| Compound | Symmetry | Case | experiment | Functional | Remark | Result |
|---|---|---|---|---|---|---|
| AuBaGa2Mg | Imm2 | (100) face, 8.9 Å thick film | - | MVS | - | N(E) within ~0.2 eV of EF 0.652 states/eV per atom |
| Ga2Hf2W | P4/mbm | (100) face, 6.9 Å thick film | - | DFT (PBEsol) | - | N(E) within ~0.2 eV of EF 0.817 states/eV per atom |
| PbPdYb | P-62m | (10-10) face, 13.5 Å thick film | - | r2SCAN meta-GGA | doubtful | N(E) within ~0.2 eV of EF 3.367 states/eV per atom |
| InPt2SbSr | P21/m | - | - | HSE12s+SOC | - | N(E) within ~0.2 eV of EF 0.440 states/eV per atom |
| titanium ditelluride (TiTe2) | P63mc | two-dimensional crystal, 3-layer | - | rVV10 | - | N(E) within ~0.2 eV of EF 0.510 states/eV per atom |
| Cu3Ni | P4/mmm | (110) face, 8.8 Å thick film | - | r²SCAN+rVV10 | - | N(E) within ~0.2 eV of EF 0.596 states/eV per atom |
| AuCu | I41/amd | - | - | rev-vdW-DF2 | - | N(E) within ~0.2 eV of EF 0.291 states/eV per atom; mean carrier speed at the Fermi energy 11.14 10⁵ m/s |
| N2PU2 | P-3m1 | - | ordered moment 1.7 μB (for U, 4.2 K) | LDA+SOC | - | N(E) within ~0.2 eV of EF 2.169 states/eV per atom; largest single-site spin moment (m_max) 0.419 Bohr magnetons; maximum absolute site-resolved orbital moment m_orb 0.766 Bohr magnetons |
| Cu4Pd4Pt | I4/mmm | (100) face, 8.0 Å thick film | - | r2SCAN meta-GGA | - | N(E) within ~0.2 eV of EF 1.045 states/eV per atom |
| Co7Ga3 | C2/m | (010) face, 8.1 Å thick film | - | DFT (PBEsol) | - | N(E) within ~0.2 eV of EF 1.117 states/eV per atom; electron spin polarization in an energy window around EF -59.95 %; largest single-site spin moment (m_max) 1.859 Bohr magnetons |
| TiNiAl2 | P4/mmm | - | - | DFT (PBEsol) | - | N(E) within ~0.2 eV of EF 0.507 states/eV per atom; mean carrier speed at the Fermi energy 3.799 10⁵ m/s |
| CrIr | P4/mmm | (101) face, 8.6 Å thick film | - | DFT (PBEsol) | - | N(E) within ~0.2 eV of EF 1.042 states/eV per atom |
| Ag2Mg4Sr | P42/mnm | (001) face, 11.4 Å thick film | - | HSE06 hybrid DFT | doubtful | N(E) within ~0.2 eV of EF 0.339 states/eV per atom |
| Ba2In3Bi2 | C2/m | (100) surface, 5.8 Å film | - | HSE06 hybrid DFT | - | N(E) within ~0.2 eV of EF 0.268 states/eV per atom |
| Mg4AuZn3 | R-3m | - | - | HSE06 hybrid DFT | - | N(E) within ~0.2 eV of EF 0.260 states/eV per atom |
| SScZr | P4/nmm | (100) face, 3.6 Å thick film | - | DFT (PBEsol) | - | N(E) within ~0.2 eV of EF 1.028 states/eV per atom |
| Ti3Co2Al3 | P-62m | (10-10) surface, 17.4 Å film | - | vdW-DF-cx | - | N(E) within ~0.2 eV of EF 0.727 states/eV per atom |
| Ni2PTe2 | P63/mmc | sheet, 3 layers | - | OFR2 | - | N(E) within ~0.2 eV of EF 0.540 states/eV per atom |
| AgCeSi2 | Cmcm | (001) face, 6.2 Å thick film | - | HSE06 hybrid DFT | - | N(E) within ~0.2 eV of EF 0.411 states/eV per atom; electron spin polarization in an energy window around EF 23.22 %; largest single-site spin moment (m_max) 1.018 Bohr magnetons |
| AgCu9 | P4/mmm | (101) face, 5.1 Å thick film | - | r2SCAN meta-GGA | doubtful: the k-mesh, or the interpolation on it, may be too coarse | N(E) within ~0.2 eV of EF 0.300 states/eV per atom |
| Ni4CuAl3 | P4/mmm | (110) surface, 6.1 Å film | - | DFT (PBEsol) | - | N(E) within ~0.2 eV of EF 0.561 states/eV per atom |
| PdRh | P3m1 | (11-20) face, 5.4 Å thick film | - | rev-vdW-DF2 | - | N(E) within ~0.2 eV of EF 1.873 states/eV per atom |
| Cd4HgO5 | C2/m | (100) face, 9.6 Å thick film | - | DFT (PBEsol) | - | N(E) within ~0.2 eV of EF 0.315 states/eV per atom |
| CuHfTi | P4/mmm | - | - | r2SCAN meta-GGA | - | N(E) within ~0.2 eV of EF 0.503 states/eV per atom |
| Cu2La3 | I4/mmm | (101) face, 7.1 Å thick film | - | DFT (PBEsol) | - | N(E) within ~0.2 eV of EF 1.146 states/eV per atom |
| GaRh2Sc4 | R-3m | - | - | vdW-DF3-opt1 | - | N(E) within ~0.2 eV of EF 0.612 states/eV per atom |
| AlNNiSc | P4/nmm | (100) face, 8.3 Å thick film | - | DFT (PBEsol) | - | N(E) within ~0.2 eV of EF 0.532 states/eV per atom |
| C2MoV | P-3m1 | (10-10) face, 5.0 Å thick film | - | DFT-LDA | - | N(E) within ~0.2 eV of EF 0.445 states/eV per atom |
| HfSeTe | C2/m | - | - | OFR2 | - | N(E) within ~0.2 eV of EF 0.072 states/eV per atom |
| Bi2Ga2Sb2Te9 | C2/m | two-dimensional crystal, 2-layer | - | rVV10 | - | N(E) within ~0.2 eV of EF 0.157 states/eV per atom |
| CaY3 | P-6m2 | (11-20) surface, 3.6 Å film | - | DFT (PBEsol) | doubtful: the cells may differ in a second way, such as a distortion that only some of them made, so their differences needn't come from the stated change | N(E) within ~0.2 eV of EF 2.781 states/eV per atom |
| BCr2Pt6 | Fm-3m | (111) face, 4.6 Å thick film | - | DFT (PBEsol) | doubtful | N(E) within ~0.2 eV of EF 1.141 states/eV per atom |